Computed values

Ga4Pd6Y in P-6m2, #187, Zn_{Ga} defect (9-fold site), 1-in-12 replacement by r²SCAN+SOC (remark: doubtful: it includes the strain energy of another functional's geometry) -> ΔE_sub 0.59 eV